Compound; Case; Theory; Remark; Quadrupole coupling eQVzz/h of ²⁵Mg [MHz]; Net spin on the atom (in its Voronoi cell) [electrons]
rock-salt magnesium monoxide; defect pair of lithium replacing magnesium and lithium replacing magnesium (LiMg–LiMg), charge -1, spin 1/2, about C2v symmetry, nucleus: Mg with 6 O at 2.06 to 2.14 Å, 4.78 Å from the atom with the most spin, mean of 2 alike; PBEsol on HSE06 geometries; HSE06, which gave the structure, may spread the hole too far; -1.55; 0.001